{"formula": "cubic Pt₇Cu", "sg": "Fm-3m, cubic", "xc": "GGA-PBEsol", "energy of formation [eV/atom]": -0.07}
{"formula": "orthorhombic Sn₂SSe", "sg": "Pmn2₁, orthorhombic", "xc": "rVV10", "volume [Å³/atom]": 27.5}
{"formula": "orthorhombic EuCoO₂", "sg": "Pbam, orthorhombic", "xc": "PBE+U", "lattice constant a [Å]": 5.611, "lattice constant b [Å]": 11.61, "lattice constant c [Å]": 3.408}
{"formula": "cubic nickel thioindate", "sg": "Fd-3m, cubic", "xc": "GGA-PBE", "remark": "not the ground state; doubtful: it includes the strain energy of another functional's geometry", "energy of formation [eV/atom]": -0.42}
{"formula": "tetragonal BaZrIn₆", "sg": "P4/mmm, tetragonal", "xc": "GGA-PBE", "volume [Å³/atom]": 27.2}
{"formula": "trigonal PbZrBr₆", "sg": "P312, trigonal", "xc": "rev-vdW-DF2", "elastic constant C33 [GPa]": 19.53, "elastic constant C44 [GPa]": 3.29, "Poisson's ratio (Hill average)": 0.320}
{"formula": "B2 RhIn", "experiment": "a = 3.2 Å (CsCl type (B2))", "xc": "GGA-PBEsol", "lattice constant a [Å]": 3.190, "density [g/cm³]": 11.13, "mean distance to the nearest neighbour [Å]": 2.763}
{"formula": "NaLiAsPN4", "sg": "I-4", "case": "+1.5% uniaxial strain along [001]", "xc": "GGA-PBEsol", "lattice constant a [Å]": 4.924, "lattice constant c [Å]": 7.250, "density [g/cm³]": 3.625, "mean distance to the nearest neighbour [Å]": 1.821, "shortest distance from N to its first shell of neighbours [Å]": 1.649, "longest distance from N to its first shell of neighbours [Å]": 1.811}
{"formula": "orthorhombic PtAg₂H₂", "sg": "Immm, orthorhombic", "xc": "LDA (VWN)", "density of states within about 0.2 eV of the Fermi level [states/eV per atom]": 0.167}
{"formula": "orthorhombic nickelous oxide", "sg": "Pmn2₁, orthorhombic", "case": "at the lattice parameters of SnO", "xc": "rVV10", "net moment [μB/atom]": 0.09}
{"formula": "half-Heusler lanthanum platinum bismuthide", "xc": "HSEsol", "calculated band gap [eV]": 0.00}
{"formula": "monoclinic Sn₄S₅Se₃", "sg": "Pm, monoclinic", "xc": "PBE+D3(BJ)", "volume [Å³/atom]": 23.7}